Calculated properties

low-density amorphous structure of InGaZnO<sub>4</sub> at 4.75 grams per cubic centimetre, In atom (bonded to 5 O; 3.00 Å from the defect) at interstitial H (charge -1; as H on metal; nearest metals Ga at 1.5 Å, In at 3.0 Å, Ga at 3.2 Å, Ga at 3.4 Å and Ga at 3.5 Å); r2SCAN (remark: such values missed their lab check, which had only other elements; a learned potential made the glass; usually not the lowest form at this charge); ¹¹⁵In quadrupole coupling C_Q (eQV_zz/h): 227 MHz; EFG tensor asymmetry: 0.81